First-principles data

Calculations on a single H atom inserted into amorphous W2N (in one cell, at the highest saddle of the easiest endless path, with nearby atoms W 1.77, W 1.90, W 1.91, W 2.24 Å away) with r²SCAN (remark: a learned potential made the glass) yield an imaginary vibrational frequency of H in the fixed host (lowest of three modes) of 667 cm⁻¹, a H vibrational frequency (host atoms fixed, middle of three modes) of 1197 cm⁻¹ and a hydrogen vibrational wavenumber in the fixed host (highest of three modes) of 1894 cm⁻¹.
With r²SCAN, we obtain for an extra H atom in amorphous Ir45Ta55 (in one cell, at the highest saddle of the easiest endless path, with nearby atoms Ta 1.80, Ta 1.80, Ta 1.83 Å away) (remark: a learned potential made the glass) an imaginary vibrational frequency of H in the fixed host (lowest of three modes) of 443 cm⁻¹, a H vibrational frequency (host atoms fixed, middle of three modes) of 1712 cm⁻¹ and a hydrogen vibrational wavenumber in the fixed host (highest of three modes) of 1857 cm⁻¹.